First-principles data

## GaAl4P4As in R3m
HSE12 results
calculated E<sub>g</sub> (direct): 3.048 eV

## Al2 B6 N5 P3 in P3m1, #156, -1% [1-100] uniaxial strain
r2SCAN0 results
calculated E<sub>g</sub> (direct): 2.627 eV
median of the optical transition energies: 9.383 eV

## Pb3Sn3S4Se2 in P3m1
LDA results
remark: doubtful: the cells may differ in a second way, such as a distortion that only some of them made, so their differences needn't come from the stated change
calculated E<sub>g</sub> (direct): 0.226 eV

## Pb4 S1 Se1 Te2 in P4/mmm, #123
HSE06 results
calculated E<sub>g</sub> (direct): 0.457 eV

## RbMgNaTe<sub>2</sub> (rubidium magnesium sodium telluride) in I-4m2, #119
HSE06 results
calculated E<sub>g</sub> (direct): 2.713 eV
harmonic average of the effective mass of holes over crystal directions: 0.823 m₀

## Br1 Cl1 I1 Y1 in P-1, #2, uniaxial [010] strain of +1%, laterally clamped
r2SCAN+D3(BJ) results
calculated E<sub>g</sub> (direct): 3.071 eV

## Bi1 H1 S1 in P3m1, #156
HSE06+D3(BJ) results
calculated E<sub>g</sub> (direct): 1.602 eV

## Mg2 S2 Sn1 Te1 in P3m1, #156
rev-vdW-DF2 results
calculated E<sub>g</sub> (direct): 1.422 eV

## LaAuO<sub>2</sub> (lanthanum gold oxide) in Pnnm, #58, +1.5% (010) biaxial strain, out-of-plane dimension fixed
HSE06 results
calculated E<sub>g</sub> (direct): 3.475 eV
total energy per atom referenced to zero strain: 3.924 meV per atom
average in-plane stress (σ<sub>xx</sub> + σ<sub>yy</sub>)/2 (tensile > 0): 2.754 GPa

## KAlTe<sub>2</sub> (potassium aluminum telluride) in Cccm, #66
HSE06 results
calculated E<sub>g</sub> (direct): 2.660 eV
ΔE (vs. C2/c phase): 35.30 meV per atom

## Li1 Mg1 Na1 Se4 Zr1 in P2/m, #10
PBEsol results
calculated E<sub>g</sub> (direct): 0.471 eV

## C5 Fe1 O5 in C2/c, #15, -1% equibiaxial strain in (001)
rVV10 results
calculated E<sub>g</sub> (direct): 3.392 eV

## BaCu<sub>2</sub>O<sub>2</sub> (barium copper oxide) in I4<sub>1</sub>/amd, #141
HSE06 results
calculated E<sub>g</sub> (direct): 2.727 eV

## 21H-silicon carbide, -1% equibiaxial strain in (0001)
DD-r2SCANH results
calculated E<sub>g</sub> (direct): 4.091 eV
observed: unstrained SiC (3C, F-43m): smallest direct gap 6.0 eV (298 K)

## CuAgAl2Te4 in P1, +1% biaxial strain in the (001) plane
r2SCAN results
calculated E<sub>g</sub> (direct): 0.414 eV

## Ge1 S4 Se4 Sn3 in P2/m, #10
HSE06+D3(BJ) results
calculated E<sub>g</sub> (direct): 1.341 eV